Computed values

the second intermediate in the aqueous cleavage of the Si-Si bond of Si(SiH3)F2-SiH3 (a cluster model of silicon) by HF2⁻, 3 further explicit waters, etchant at 1 mol/L, associative path; at this point: adduct / ωB97M-V/SMD//B3LYP-D4 / Si-Si Wiberg bond order (bond to the leaving group): 0.80 / intrinsic atomic orbital charge on the central Si: 1.37 e / intrinsic atomic orbital charge on the leaving Si: 0.18 e
intermediate in the aqueous oxidation of the Si-Si bond of Si(SiH3)(PH2)(OH)-SiH3 (a cluster model of silicon with phosphorus) by HO2⁻, 3 further explicit waters, etchant at 1 mol/L, multistep oxidation; at this point: adduct / ωB97M-V/SMD//B3LYP-D4 / Si-Si Wiberg bond order (bond to the leaving group): 0.91 / intrinsic atomic orbital charge on the central Si: 0.86 e / intrinsic atomic orbital charge on the leaving Si: 0.31 e
second intermediate in the aqueous oxidation of the Si-Si bond of SiH2(OH)-Si(SiH3)2GeH3 (a cluster model of SiGe) by H2O2, 3 further explicit waters, etchant at 1 mol/L, multistep oxidation; at this point: adduct / ωB97M-V/SMD//B3LYP-D4 / Si-Si Wiberg bond order (bond to the leaving group): 0.94 / intrinsic atomic orbital charge on the central Si: 0.85 e / intrinsic atomic orbital charge on the leaving Si: -0.18 e
first transition state in the aqueous cleavage of the Si-Si bond of Si(SiH3)F2-SiH3 (a cluster model of silicon) by HF2⁻ with NH4⁺, 3 further explicit waters, etchant at 1 mol/L, its parts already together, associative path; at this point: Si-F forms / ωB97M-V/SMD//B3LYP-D4 / Si-Si Wiberg bond order (bond to the leaving group): 0.94 / intrinsic atomic orbital charge on the central Si: 1.16 e / intrinsic atomic orbital charge on the leaving Si: 0.36 e / Si-F Wiberg bond order (forming bond): 0.18